Calculated properties

Within PBEsol, a single adsorbed iridium atom on (111)-oriented aluminum strained 1.5% in biaxial tension (remark: not checked against measurements; the adatom is metastable, as it's lower once it enters or rearranges the surface; it's partly embedded in the top layer) is found to have a surface migration energy by the hopping mechanism, easiest direction of 0.479 eV and an energy barrier for the exchange mechanism with a surface atom of 0.010 eV.
substitutional aluminum (Al_Ga) near the interface in an amorphous Al2O3-on-InGaZnO4 stack, both layers amorphous (2.2 Å into the amorphous InGaZnO4 from interface 1, at a site bonded to 5 O, Fermi level at the VBM of amorphous InGaZnO4, against fcc Al and α-Ga) was studied in r2SCAN (remark: one site in one model; includes a wider rearrangement of the stack; not checked against measurements), where its formation energy of the +2 charge state equals -3.77 eV and its formation energy of the +1 charge state equals -2.91 eV.
Within LAK ΔSCF on r²SCAN geometries, a metal with a share of the trapped electrons at an O vacancy (charge 0) in In-Zn-O in the amorphous phase (In:Zn at. ratio 1:3) (remark: not checked against measurements; a learned potential made the glass; some sites may ionize in a larger cell; some sites aren't minima in HSE06; some sites include a lasting rearrangement of the glass) is found to have an average Zn 2p chemical shift at 16 zinc sites from the mean zinc binding energy in the defect-free film of 0.04 eV, a minimum Zn 2p core-level shift (CLS) across 16 Zn sites, referenced to the mean Zn binding energy in the defect-free film of -0.35 eV, an E_b(Zn 2p, highest of 16 Zn sites) − E_b(Zn 2p, defect-free film mean) of 0.52 eV and a 1-sigma scatter of the Zn 2p core-electron binding energy shift (ΔCEBE) across 16 sites where the atom concerned is zinc of 0.25 eV.
Within RPBE//r²SCAN+rVV10, the reaction Ca* + 2 F* + 2 HNMe2(g) → Ca vacancy + Ca(NMe2)2(g) + 2 HF(g) at a top Ca atom (originally bonded to 7 F) on CaF2(111) (1.52 nm² cell) (remark: r2SCAN+rVV10 missed its lab check on which materials etch) is found to have an overall energy of reaction per atom etched of 8.11 eV.